Computed values

## Ca2AlTaO6 (R-3)
MS0 results
cell volume per atom: 11.2 Å3/atom